DFT results

RhAu$_{3}$ in No. 221 was studied in LDA+SOC (remark: doubtful: it includes the strain energy of another functional's geometry), where its mixing energy relative to Au and Rh in the Fm-3m structure equals 143.4 meV/atom.